Task: estimate the r2SCAN with HSE06 band edges result for Li on Mg's site in MgP2O6 in C2/c (site 4c at 0.25 0.25 0, in the growth that favours it most) (remark: further charges may be stable).
Answer: defect formation energy E^f for a mid-gap Fermi level -0.56 eV

Task: estimate the r2SCAN result for BeAl2SiN4 in I-42m (remark: signs depend on the cell's orientation).
Answer: lattice contribution to the linear electro-optic coefficient r41 -0.77 pm/V and lattice contribution to the linear electro-optic coefficient r63 -0.65 pm/V